First-principles data

compound & space group & functional & result \\
\hline
Mg8V5O16 & C2/m & r²SCAN & volume 10 Å³ per atom \\
GaMg$_{2}$N$_{4}$P & Pmn2$_{1}$, No. 31 & r²SCAN & lattice thermal conductivity in its best direction at 300 K by the Boltzmann equation in r2SCAN 50.48 W/(m K) \\